Simulation summary

According to DFT-HSE06, NaGaSi₂O₆ [Pbca, No. 61] has a calculated smallest valence-to-conduction band separation at the same k-point of 6.43 eV.

At the DFT-r2SCAN level, LiEuN [P4₂/mmc, No. 131] shows a net magnetization of 2.3 Bohr magnetons per atom.

At the HSE06, as a correction to r2SCAN+rVV10 level, the (001) surface of CuAlTe2 [P-4m2] shows a HSE06 depth of the valence band maximum below the vacuum level of 4.97 eV and an E_vac − E_CBM (HSE06, most stable face) of 3.30 eV.

According to r2SCAN+U, columbite NiNb₂O₆ has a B0 of 166 GPa.

According to r2SCAN+rVV10, K₂SrAl₄Si₄ [I4/mmm, No. 139] has a formation energy from the elements of -0.2 eV per atom.

At the SCAN level, Mg₂Se₃S [R3̄, No. 148] shows a net magnetization of 0.0 Bohr magnetons per atom.

At the r2SCAN+rVV10 level, the (110) surface of Cs2SnI6 [Fm-3m] shows a specific surface energy of 0.2 J m-2.

At the DFT-r2SCAN level, BeCN₂ [Pbcm, No. 57] shows a calculated density of 2.19 g cm⁻³, an energy above the lowest-energy combination of other phases of 10 meV/atom and a crystal binding energy relative to isolated atoms of 5.84 eV per atom.